Simulation summary

[r²SCAN] Ta5W2 (space group R-3m): atomic volume = 17 Å^3/atom
[PBEsol] CaMgTi4O10 (space group Amm2), -1% uniaxial strain along [001]: atomic volume = 14 Å^3/atom
[PBEsol] Ga5InP6 (space group Pmm2): length of lattice vector a = 3.893 Å, cell parameter along the b axis = 11.71 Å, lattice constant c = 5.504 Å, calculated density = 4.298 g/cc, average nearest-neighbor distance = 2.368 Å, shortest bond length from In to its first coordination sphere = 2.497 Å
[r2SCAN+D3(BJ)] ordered SnS1.2Te0.8 (space group P3m1), +1.6% biaxial strain in (0001), no Poisson relaxation: average nearest-neighbor distance = 2.714 Å, shortest bond length from Te to its first coordination sphere = 2.890 Å, maximum distance from Te to its first-shell neighbors = 2.898 Å
[PBEsol] Nb2CoSi3 (space group Cmmm): electronic density of states near the Fermi level (within about 0.2 eV) = 0.587 states/eV per atom
[PBEsol] Ge2O6Sn (space group P-31m): C33 = 297.6 GPa, C44 = 126.6 GPa, ν_H = 0.271, longitudinal wave velocity of the polycrystalline aggregate = 7.497 km/s, transverse wave speed c_T in a polycrystalline solid = 4.205 km/s, Debye temperature from elastic constants = 641.8 K
[PET-OMAD-S (machine-learned potential)] AuGaSc (space group C2/m): enthalpy of formation = -0.8 eV per atom
[r²SCAN] CrN5Nb2Ti2 (space group R3m): atomic volume = 10 Å^3/atom